Simulation summary

According to r2SCAN+D3(BJ), a sheet of Nb3WSe8 (Cm, No. 8) (2 layers thick) has a work function of 5.62 eV. At the GAM level, a Ti atom occupying a Hf lattice site (12-fold site) in a sheet of HfSTe (substitution level 1/12) shows a work function of 4.86 eV.